formula  symmetry  theory  result
La<sub>8</sub>PtAg<sub>2</sub>  C2/m  r²SCAN  calculated band gap with spin-orbit coupling 0.00 eV
CaNiRh<sub>2</sub>Ga<sub>4</sub>  R-3m  r²SCAN  absorption of a small sphere in water (400 to 700 nm) 24 μm²/μm³; absorption of a small sphere in water (700 to 1350 nm) 5.2 μm²/μm³